DFT results

amorphous InGaZnO_x (In/Ga/Zn molar ratio 2/1/2), In atom (bonded to 5 O; to 4 O without the defect; 3.96 Å from the defect) at interstitial H (charge -1; as H on metal; nearest metals In at 1.8 Å, In at 2.0 Å, Zn at 2.4 Å, Zn at 2.7 Å and In at 3.2 Å) by HSE06 on r²SCAN geometries (remark: such values missed their lab check, which had only other elements; a learned potential made the glass; usually not the lowest form at this charge) => quadrupole coupling C_Q of ¹¹⁵In -195 MHz
gas-phase Ir(Me-amd)(CO)₂ + HCOOH → Ir(HCOO)(CO)₂ + HMe-amd, HMe-amd: N,N'-dimethylacetamidine, Me-amd: N,N'-dimethylacetamidinate by PBE0-D3(BJ)//ωB97X-D3(BJ) (remark: the same calculation in ωB97M-V missed its lab check on activation energies; the saddle lies below the separated products) => activation enthalpy at 298 K (from separated reactants, singlet path) 17.3 kJ/mol
amorphous InGaZnO_x (In/Ga/Zn molar ratio 1/4/1), O atom (bonded to 3 Ga; 3.75 Å from the defect) at an O vacancy (charge +2; the missing O was bonded to 3 Ga; nearest metals Ga at 2.4 Å, Ga at 2.7 Å, Ga at 2.9 Å, Ga at 3.3 Å and Ga at 3.5 Å) by LAK on r²SCAN geometries (remark: such values missed their lab check; a learned potential made the glass) => quadrupole coupling C_Q of ¹⁷O 5.83 MHz
W (Pm3̄n, No. 223), Fe dissolved by r2SCAN (remark: this method missed its lab check on differences between solutes) => equilibrium activation energy of diffusion by vacancies, from its most stable site 6.73 eV
zincblende GaP, substitutional nitrogen impurity at the phosphorus site paired with a substitutional silicon impurity at the gallium site (N(P)–Si(Ga)), charge -1, atom: Si with 1 N at 1.72 Å, 2 P at 2.41 Å and 1 Ga at 2.48 Å, part of the defect by r²SCAN ΔSCF (remark: such values missed their lab check; one k-point can split like atoms by about 0.3 eV; the frozen core may make Si's shifts 10 to 20% too large) => core-level Si 2p binding-energy shift (relative to Si on Ga's site at charge +1) -1.21 eV, initial-state part of the Si 2p shift (relative to Si on Ga's site at charge +1) -1.22 eV, final-state (screening) part of the Si 2p shift (relative to Si on Ga's site at charge +1) 0.01 eV
wurtzite ZnO, substitutional lithium impurity at the zinc site paired with a substitutional sodium impurity at the zinc site (Li(Zn)–Na(Zn)), charge -1, spin 1/2, about C1 symmetry, nucleus: Zn with 4 O at 1.95 to 1.99 Å, 1.99 Å from the atom with the most spin by HSE06 (remark: the isotropic part lacks core polarization) => principal ⁶⁷Zn hyperfine value (smallest in size) -16.3 MHz, principal ⁶⁷Zn hyperfine value (middle in size) -18.0 MHz, principal ⁶⁷Zn hyperfine value (largest in size) -22.6 MHz
Si vacancy near the SiO₂/4H-SiC(11̄00) interface, d = 1.0 Å into 4H-SiC (interface 1), bonds to 3 C + 1 O by TASK (remark: one site in one model; one charge is only metastable; the defect moves or rebonds away from this site; includes a wider rearrangement of the stack; not converged with the cell's size; the same calculation in HSE06 missed its lab check) => transition level above valence band of 4H-SiC (+3/+2) -0.37 eV
cubic Y₂O₃, substitutional aluminum impurity at the yttrium site paired with the oxygen self-interstitial (Al(Y)–Oᵢ), +1 charge state, spin-1/2, at the Y site with 6 O neighbors at an average distance of 2.28 Å, near-C1 symmetry by HSE06 (remark: this charge is never the stable one) => net spin on all the Al atoms 0.00 electrons, net spin on all the O atoms 1.03 electrons, net spin on all the Y atoms -0.03 electrons
cubic BAs (F4̄3m, No. 216), substitutional carbon impurity at the arsenic site paired with a substitutional carbon impurity at the arsenic site (C(As)–C(As)), charge 0, Cs symmetry, local vibrational mode: the 8th highest of 12 found about its light atoms, in a phonon gap by r2SCAN (remark: the structure may be metastable in r2SCAN; further local modes may be missing) => share of the mode's kinetic energy (on the defect's C with the shorter distance to its nearest B) 0.30, share of the mode's kinetic energy (on a B 1.59 Å from the defect's C) 0.20, share of the mode's kinetic energy (on a B 1.73 Å from the defect's C, the higher in share of 2 such) 0.11, share of the mode's kinetic energy (on a B 1.73 Å from the defect's C, the lower in share of 2 such) 0.10, share of the mode's kinetic energy (on the defect's C with the longer distance to its nearest B) 0.04, share of the mode's kinetic energy (on a B 1.63 Å from the defect's C) 0.03
gaseous Sc(NMe2)(OH), name: (dimethylamido)(hydroxo)scandium by ωB97M-V//ωB97X-D3(BJ) (remark: not checked against measurements) => adiabatic electron affinity 0.65 eV
2D NbOI₂ (monolayer, NbOI₂ prototype), at +4% strain along the halogen-bridged axis with the other axis held, in a form with no polar shift, on the polar form's lattice by r2SCAN (remark: not checked against measurements) => energy relative to the polar form 41.50 meV per 8-atom cell
C on N's site with added H near the interface of Al2O3 on GaN(0001), in the GaN, 1.5 Å away from interface 1 with Al₂O₃, gallium face (0001) by r2SCAN (remark: one site in one model; includes a wider rearrangement of the stack; its depth differs with its charge; not checked against measurements) => binding energy (positive if bound) relative to a free H atom (charge +4 before and after) 3.24 eV, binding energy (positive if bound) relative to a free H atom (charge +3 before and after) 2.80 eV, binding energy (positive if bound) relative to a free H atom (charge +2 before and after) 2.69 eV, binding energy (positive if bound) relative to a free H atom (Fermi level at the VBM of GaN) 3.41 eV